We ran r²SCAN on a substitutional tantalum impurity at the hafnium site next to a substitutional barium impurity at the hafnium site in monoclinic HfO2 in P2_1/c, #14 (total spin moment of 1 μB in the -2 charge state and 2 μB in the -3 charge state) (remark: the spin is unsure; the pair isn't bound at some charges; one charge would lose its carrier to a band; the host also self-traps holes; such values missed their lab check) and found that its emission bandwidth at 0 K for hole capture by a center of charge -3 is 0.47 eV.
We ran HISS on a silicon vacancy defect next to a substitutional arsenic impurity at the silicon site in 4H-SiC (hk configuration on the Si sublattice, M = 1 μB (q = -2) and 0 μB (q = -3), metastable geometry in the -2 charge state) (remark: such values missed their lab check) and found that its emission bandwidth at 0 K for hole capture by a center of charge -3 is 0.45 eV.
We ran HSE06 on a substitutional ruthenium impurity at the germanium site in rutile GeO2 in P4_2/mnm, #136 (total spin moment of 3 μB in the +1 charge state and 2 μB in the 0 charge state) (remark: such values missed their lab check) and found that its free-to-bound emission linewidth at 0 K (electron capture in charge state +1) is 0.54 eV.
We ran r²SCAN on a vacancy of O next to interstitial H in HfZrO4 in Pc (on the O site with 2 Hf + 1 Zr neighbours at a mean 2.11 Å, net spin 1 μB at charge +2 and 0 μB at charge +1, in a metastable form at charge +1) (remark: one charge is never the lowest (negative U); the pair isn't bound at some charges; the host also self-traps holes; such values missed their lab check) and found that its emission bandwidth at 0 K for hole capture by a center of charge +1 is 0.47 eV.
When the fluorine interstitial next to a substitutional phosphorus impurity at the nitrogen site in wurtzite GaN in P6_3mc, #186 (total magnetic moment 0 μB for q = +3 and 1 μB for q = +2, metastable configuration at q = +3) is calculated with HSE06 (remark: it has rearranged away from the named sites; one charge is never the lowest (negative U); such values missed their lab check), the free-to-bound emission linewidth at 0 K (electron capture in charge state +3) is 0.39 eV.
We ran HSE06 on a nitrogen vacancy defect next to a substitutional hafnium impurity at the silicon site in β-Si3N4 (on N bonded to 3 Si at 1.74 Å on average, magnetization 1 μB per cell at charge -2 and 0 μB per cell at charge -3) (remark: such values missed their lab check) and found that its emission bandwidth at 0 K for hole capture by a center of charge -3 is 0.63 eV.
When C on O's site in monoclinic ZrO2 in P21/c (on the O site with 3 Zr neighbours at a mean 2.09 Å, net spin 1 μB at charge +5 and 0 μB at charge +4, in a metastable form at charge +4) is calculated with HISS (remark: it has rearranged away from the named sites; one charge is never the lowest (negative U); the host also self-traps holes; such values missed their lab check), the emission bandwidth at 0 K for hole capture by a center of charge +4 is 0.66 eV.
We ran HSE06 on an arsenic vacancy defect next to a gallium antisite on the arsenic site in zinc-blende GaAs (total magnetic moment 1 μB for q = -2 and 0 μB for q = -3, metastable configuration at q = -2) (remark: one charge is never the lowest (negative U); the same atoms are lower as another defect; such values missed their lab check) and found that its emission bandwidth at 0 K for hole capture by a center of charge -3 is 0.10 eV.
When a substitutional osmium impurity at the gallium site in zinc-blende GaP in F-43m, #216 (total spin moment of 2 μB in the -1 charge state and 3 μB in the -2 charge state) is calculated with r²SCAN (remark: the spin is unsure; such values missed their lab check), the emission bandwidth at 0 K for hole capture by a center of charge -2 is 0.14 eV.
We ran DD-r2SCAN on P on N's site in wurtzite AlN in P63mc (net spin 1 μB at charge +1 and 0 μB at charge 0) (remark: such values missed their lab check) and found that its free-to-bound emission linewidth at 0 K (electron capture in charge state +1) is 0.57 eV and its emission bandwidth at 0 K for hole capture by a center of charge 0 is 0.49 eV.
We ran r²SCAN on a substitutional rhenium impurity at the gallium site in monoclinic Ga2O3 (on Ga bonded to 6 O at 2.00 Å on average, magnetization 2 μB per cell at charge +2 and 3 μB per cell at charge +1) (remark: such values missed their lab check) and found that its free-to-bound emission linewidth at 0 K (electron capture in charge state +2) is 0.55 eV.